crystal & symmetry & system & functional & remark & result & lab value \\
\hline
Hf10CuSn7 & P-31m & neutral Hf vacancy (14-fold site), 36-atom cell & DFT-PBE & - & average outward movement of the atoms coordinating the defect site -0.018 angstrom; maximum displacement of a host atom from its unrelaxed position 0.122 angstrom & - \\
CuPt-ordered Ga0.5Al0.5As & - & - & DFT-PBEsol & - & volume 23 Å3/atom & - \\
NNbO & I41md, tetragonal & (110) facet, d_slab = 5.6 Å & DFT-PBEsol & - & electron affinity (EA) 4.6 eV & - \\
Al5BN6 & P1, triclinic & - & DFT-PBE & - & calculated density 3.145 g/cm³; average nearest-neighbor distance ⟨d_NN⟩ 1.745 angstrom; mean interatomic distance between boron and its 4 nearest neighbouring atoms 1.812 angstrom & - \\
ordered Mo0.75W0.25Si2 & Immm, orthorhombic & (010) facet, d_slab = 11.8 Å & DFT-r2SCAN & - & density of states N(E) averaged over approximately E_F ± 0.2 eV 0.271 states/eV per atom & - \\
Al2CuRu & Cmme, orthorhombic & (110) facet, d_slab = 4.3 Å & PET-OMAD-S (machine-learned potential) & - & surface energy γ 1.8 J m-2 & - \\
AlInO3 & P63/mmc & (10-10) surface, 8.5 Å film & DFT-PBE & - & VBM depth below vacuum 5.7 eV & - \\
BiBr & C2/m, monoclinic & - & DFT-HSE06 & - & calculated energy gap 1.1 eV & - \\
HfSiO4 & I41/amd & (110) surface, 7.0 Å film & PET-MAD-S 1.6 (machine-learned potential) & - & surface energy γ 1.5 J m-2 & - \\
Ga2Al2AsSb3 & Pm & - & DFT-PBEsol & - & mean interatomic distance between gallium and its 4 nearest neighbouring atoms 2.607 angstrom & - \\
Al3As2GaSb2 & Pm, monoclinic & neutral V_Sb (site 1 of 2), calculated in a cell of 32 atoms & DFT-PBEsol & doubtful: the moment doesn't fit the electron count, so bands are partly filled on this k-mesh & total magnetic moment per cell 0.850 μ_B; maximum local spin moment 0.151 μ_B & - \\
ordered Ga0.5Al0.5N & - & (11-20)-oriented slab, approximately 8 Å thick, with In on the outermost Ga sites & DFT-PBE & - & average nearest-neighbor distance ⟨d_NN⟩ 1.895 angstrom; out-of-plane distance between the outermost atoms 6.657 angstrom; distance from a substituent to the closest unsubstituted atom of the slab 2.093 angstrom & - \\
InPd2Sb & Pmma, orthorhombic & (100) facet, d_slab = 5.3 Å & DFT-PBE & - & density of states N(E) averaged over approximately E_F ± 0.2 eV 0.446 states/eV per atom & - \\
IrLaSi3 & I4mm, tetragonal & neutral V_Ir, calculated in a cell of 45 atoms & DFT-r2SCAN & - & density of states N(E) averaged over approximately E_F ± 0.4 eV 0.308 states/eV per atom & - \\
CuGaOS & P3m1, trigonal & - & DFT-PBEsol & - & volume 15 Å3/atom & - \\
AlAs2Ga2P & Imm2, orthorhombic & (010) facet, d_slab = 4.0 Å & HSE06@PBE & - & calculated minimum direct band gap 2.526 eV & - \\
A15 Nb3Al & Pm-3n & In substituting for Al, 1 in 8 & DFT-PBE & - & density of states N(E) averaged over approximately E_F ± 0.4 eV 1.253 states/eV per atom & - \\
GaS & R-3m, rhombohedral & isolated sheet, 4L & PBE+D3(BJ) & - & electron affinity (EA) 3.9 eV & - \\
α-OSn & P4/nmm, tetragonal & isolated sheet, 3L & DFT (LDA) & - & electron affinity (EA) 4.0 eV & OSn (P4/nmm): electron affinity 3.8 eV (printed film about 4 nm thick, UPS) \\
LaO3Y & P3m1, trigonal & (11-20) facet, d_slab = 5.7 Å & DFT-PBE & - & VBM depth below vacuum 3.8 eV & - \\
CdHgSe3Zn & P3m1, trigonal & (11-20) facet, d_slab = 6.3 Å & DFT-PBEsol & - & electron affinity (EA) 4.3 eV & - \\
CuKMnS2 & I-4m2, tetragonal & (100) facet, d_slab = 7.8 Å & DFT-PBEsol & - & maximum local spin moment 4.143 μ_B & - \\
Mo & Im-3m, cubic & (110) facet, d_slab = 17.9 Å & DFT-PBE & - & surface energy γ 2.9 J m-2 & Mo (bcc, Im-3m): mean surface energy 2.2 J/m² \\
Mo2W5 & I4/mmm, tetragonal & Nb_Mo, 10% Nb-doped & DFT-PBE & - & cell length a 3.179 angstrom; unit cell dimension c 22.25 angstrom; mean dopant-site bond length (CN = 8) 2.765 angstrom; ΔV/V (per-atom volumes) 0.340 % & - \\
alpha-Si3N4 & P31c & neutral N interstitial, 28-atom cell, Si-rich & DFT-PBE & - & E_f 7.0 eV & - \\
B2CoMn & Pmn21, orthorhombic & (100) facet, d_slab = 6.0 Å & DFT-PBEsol & - & density of states N(E) averaged over approximately E_F ± 0.2 eV 0.493 states/eV per atom; spin polarization near the Fermi level -56.15 %; maximum local spin moment 2.558 μ_B & - \\
Co2GeZn & Fm-3m, cubic & (110) facet, d_slab = 8.0 Å & DFT-PBEsol & - & surface energy γ 1.6 J m-2 & - \\
Sn2S3Te & Imm2 & - & DFT-PBE & - & cell length a 7.386 angstrom; b-axis lattice constant 8.019 angstrom; unit cell dimension c 10.96 angstrom; calculated density 4.719 g/cm³; average nearest-neighbor distance ⟨d_NN⟩ 2.659 angstrom; shortest nearest-neighbor distance 2.591 angstrom & - \\
HfN6Nb5 & C2/m, monoclinic & - & DFT-PBE & - & mean interatomic distance between niobium and its 6 nearest neighbouring atoms 2.237 angstrom & - \\
BiS3Sb3Te3 & Cm, monoclinic & - & DFT (LDA) & - & volume 27 Å3/atom & - \\
rhombohedral AlBiO3 & R3c, rhombohedral & neutral V_Al, calculated in a cell of 40 atoms & PBE+D3 & doubtful: the moment doesn't fit the electron count, so bands are partly filled on this k-mesh & total magnetic moment per cell 0.519 μ_B; maximum local spin moment 0.028 μ_B & - \\
FeHfSe & F-43m, cubic & - & DFT-PBEsol & - & total density of states (TDOS) at E_F 0.097 states/eV per atom & - \\